{"compound": "AgAlS2", "space_group": "P3m1", "system": "Co substituting for Ag, 1 in 9", "method": "r2SCAN", "substitutional energy [eV]": 0.9}
{"compound": "Cr2MoVN4", "space_group": "P-6m2", "system": "(11-20) surface, 4.1 Å film", "method": "r2SCAN", "N(E) within ~0.2 eV of EF [states/eV per atom]": 0.479}
{"compound": "CaLaGaSi", "space_group": "Amm2, No. 38", "system": "tin at the silicon position, 1 out of 7", "method": "BEEF-vdW", "N(E) within ~0.4 eV of EF [states/eV per atom]": 0.565}
{"compound": "wolframite-type magnesium tungsten oxide", "space_group": "P2/c, No. 13", "system": "lanthanum at the tungsten position, 1 out of 8", "method": "mBEEF", "remark": "doubtful: it includes the strain energy of another functional's geometry", "substitutional energy [eV]": 4.1}
{"compound": "Zr4SnSe5Te5", "space_group": "P3m1, No. 156", "system": "bismuth at the tellurium position (site 5 of 5), 1 out of 15", "method": "r2SCAN+D3(BJ)", "a-axis length [Å]": 3.885, "lattice parameter c [Å]": 32.61, "mean distance between the dopant and its 3 nearest neighbours [Å]": 3.053, "atomic volume change ΔΩ/Ω0 [%]": -0.115}
{"compound": "ZnGa4As4S", "space_group": "R3m, No. 160", "method": "PBEsol", "Debye temperature (elastic) [K]": 336.2}
{"compound": "CaCdOS", "space_group": "Pmm2, No. 25", "method": "HSE06", "computed energy gap [eV]": 1.5}
{"compound": "Co2PtTe6", "space_group": "P-31m, No. 162", "method": "PET-OMat-S (machine-learned potential)", "bulk modulus B [GPa]": 44}
{"compound": "zirconium(IV) telluride (ZrTe2)", "space_group": "P63mc, No. 186", "method": "HSE12s", "computed energy gap [eV]": 0.0}
{"compound": "BaAuSn3", "space_group": "I4mm, No. 107", "system": "cadmium at the gold position, 1 out of 5", "method": "rev-vdW-DF2", "N(E) within ~0.4 eV of EF [states/eV per atom]": 0.336}
{"compound": "SrYPb6", "space_group": "Fm-3m, No. 225", "method": "PET-OMAD-S (machine-learned potential)", "transverse acoustic velocity vT in polycrystalline form [km/s]": 1.295, "Debye temperature (elastic) [K]": 140.9}
{"compound": "Pb3SSe2", "space_group": "P21/m", "system": "(010) surface, 8.5 Å film", "method": "r2SCAN", "conduction band minimum below the vacuum level [eV]": 3.3}